We ran rev-vdW-DF2 on the dissociation of adsorbed CoCl<sub>2</sub> into adsorbed CoCl and Cl on CH<sub>3</sub>-precovered Al/Co-terminated CoAl(110) (6.6 CH<sub>3</sub>/nm²) (cell cross-section 0.91 nm^2) and found that its breaking Co-Cl bond distance at the TS is 2.74 Å, its magnitude of the imaginary frequency at the transition state in the rigid-slab approximation is 47 cm^-1, its net QTAIM charge on the adsorbate in the transition state is -1.45 e and its ΔE<sub>ZPE</sub>‡ for the forward reaction is -0.01 eV.